DFT results

* LN-type zinc metastannate: HSE06 calculated minimum vertical gap between the valence and conduction bands 3.15 eV, bandgap calculated with spin–orbit coupling (SOC) 3.14 eV [experimental value: band gap 3.4 eV]
* Ag2ZnGeS4 (No. 121): r2SCAN+rVV10 calculated minimum vertical gap between the valence and conduction bands 1.01 eV [experimental value: band gap 2.5 eV (tetragonal)]
* Ag3Te2 (C2/m): HSE06 calculated minimum vertical gap between the valence and conduction bands 0.53 eV
* TlNbTeO6 (No. 46): HSE06 calculated minimum vertical gap between the valence and conduction bands 4.41 eV